DFT results

r2SCANh run on NiTa3S6 (Cm, #8) finished: energy of formation = -1.2 eV/atom
r2SCAN run on tetragonal calcium disilicide finished: energy of formation = -0.4 eV/atom; vs measured: CaSi2 (R-3m): formation enthalpy -151 kJ/mol, or -0.5217 eV/atom
r2SCAN run on NiAs-type chromium(II) telluride finished: energy of formation = -0.4 eV/atom
r2SCAN+D4 run on TiI2F2 (I4/mmm, #139) finished: energy of formation = -2.2 eV/atom